Calculated properties

D019 WIr3
functional: r2SCAN
electrical resistivity at 300 K: 18.0 μΩ-cm

Zr3O (R32)
functional: r2SCAN
electrical resistivity at 300 K: 100.0 μΩ-cm

YZr4N4 (No. 87)
functional: r2SCAN
electrical resistivity at 300 K: 32.0 μΩ-cm

KCu4S3 (P4/mmm)
functional: r2SCAN
electrical resistivity at 300 K: 78.0 μΩ-cm
expt.: resistivity 250 μΩ cm (298 K)

V2Mo5 (No. 12)
functional: r2SCAN
electrical resistivity at 300 K: 5.6 μΩ-cm

KRh2As2 (No. 139)
functional: r2SCAN
electrical resistivity at 300 K: 24.0 μΩ-cm

Sc4Bi3Se (No. 65)
functional: PBEsol + SOC
electrical resistivity at 300 K: 36.0 μΩ-cm

C14 HfFe2
functional: PBEsol
electrical resistivity at 300 K: 49.0 μΩ-cm

SmPdTl (No. 189)
functional: r2SCAN
electrical resistivity at 300 K: 53.0 μΩ-cm

Sc5ZrZn4 (No. 123)
functional: r2SCAN
electrical resistivity at 300 K: 58.0 μΩ-cm

Sc3Se4 (No. 65)
functional: r2SCAN
electrical resistivity at 300 K: 28.0 μΩ-cm

ZrPtAl (P-62c)
functional: r2SCAN
electrical resistivity at 300 K: 210.0 μΩ-cm

SrBi3 (No. 221)
functional: r2SCAN
electrical resistivity at 300 K: 43.0 μΩ-cm

EuAg5 (P6/mmm)
functional: PBEsol
electrical resistivity at 300 K: 9.8 μΩ-cm

ZrIn3 (No. 139)
functional: r2SCAN
electrical resistivity at 300 K: 14.0 μΩ-cm

Zr3ZnN (No. 63)
functional: r2SCAN
electrical resistivity at 300 K: 57.0 μΩ-cm

zirconium monoboride (No. 166)
functional: r2SCAN
electrical resistivity at 300 K: 17.0 μΩ-cm
expt.: ZrB (fcc, Fm-3m): resistivity 30 μΩ cm

CoNi2ZnN (No. 123)
functional: PBEsol
electrical resistivity at 300 K: 47.0 μΩ-cm

TiGe (No. 62)
functional: r2SCAN
electrical resistivity at 300 K: 30.0 μΩ-cm
expt.: resistivity 152.2 μΩ cm (298 K)

Zr4BN (No. 74)
functional: r2SCAN
electrical resistivity at 300 K: 32.0 μΩ-cm

MgCu2-type BaPt2
functional: PBEsol + SOC
electrical resistivity at 300 K: 30.0 μΩ-cm

TaRu7 (No. 187)
functional: r2SCAN
electrical resistivity at 300 K: 24.0 μΩ-cm

MoN (P63/mmc)
functional: r2SCAN
electrical resistivity at 300 K: 19.0 μΩ-cm

CaNi3AgB (No. 191)
functional: r2SCAN
electrical resistivity at 300 K: 12.0 μΩ-cm